DFT results

crystal  symmetry  case  method  remark  E_f [eV atom⁻¹]  experimental value
cubic CaO₆Sr₂W  -  -  GGA-PBEsol  -  -2.8  -
cubic Mn₄N  P4̄3m  -  WC  doubtful: it includes the strain energy of another functional's geometry  0.1  Mn4N (ε, Pm-3m): formation enthalpy = -30.3 kcal/mol, or -0.263 eV/atom (298.15 K, combustion calorimetry)
hexagonal CoErPb  P6₃mc  -  GGA-PBE  -  -0.2  -
PtCoGeSi  P21/m  -  r²SCAN  doubtful: it includes the strain energy of another functional's geometry  -0.5  -
orthorhombic AlAsPSc  Pmn2₁  -  GGA-PBEsol  -  -0.7  -
hexagonal GeSi  P6₃/mmc  -  GGA-PBE  -  0.4  -
Nb2S3Se  P3m1  -  optB86b-vdW  doubtful: it includes the strain energy of another functional's geometry  -1.1  -
rhombohedral In₃O₆Sc  R3  -  r²SCAN+rVV10  doubtful: it includes the strain energy of another functional's geometry  -2.4  -
trigonal HfS₂Se₂Zr  P3̄m1  -  PET-OMat-S+D3(BJ) (machine-learned potential)  -  -1.5  -
hexagonal CoHf₅Sn₃  P6₃/mcm  -  SCAN  doubtful: it includes the strain energy of another functional's geometry  -0.5  -
trigonal Ge₂PbSiTe₅  P3m1  -  rev-vdW-DF2  -  -0.1  -
rhombohedral MoS₄W  R3m  -  PET-OMat-S (machine-learned potential)  doubtful: it includes the strain energy of another functional's geometry  -0.8  -
cubic AsAuLi₂  Fm3̄m  -  PW91  -  -0.5  -
sodalite-type Al₆Cd₄O₁₂S  -  -  r²SCAN  doubtful: it includes the strain energy of another functional's geometry  -2.6  -
hexagonal Ag₃In₃Zn₂  P6̄m2  -  PET-MAD-S 1.6 (machine-learned potential)  -  0.0  -
hexagonal CrN₃Nb₂  P6̄m2  -  r²SCAN  -  -1.0  -
tetragonal AgMn₃N  P4̄m2  -  r²SCAN  doubtful: it includes the strain energy of another functional's geometry  -0.3  -
tetragonal Cl₃CsPb  I4/mcm  -  PET-OMat-S (machine-learned potential)  -  -1.7  -
trigonal B₂In₄N₃P₃  P3m1  -  rev-vdW-DF2  -  0.2  -
rhombohedral Al₃GaO₆  R3  -  r²SCAN  -  -3.0  -
hexagonal GePt₂  P6₃/mmc  -  revPBE  -  -0.2  -
Bi2RuFeO6  R3  -  DFT-LDA  not the ground state; doubtful: it includes the strain energy of another functional's geometry  -1.5  -
orthorhombic AgCuInPt  Pmmm  -  GGA-PBEsol  -  -0.2  -
monoclinic Ni₅Pd₂  C2/m  in the ferromagnetic phase  GGA-PBEsol  -  0.0  -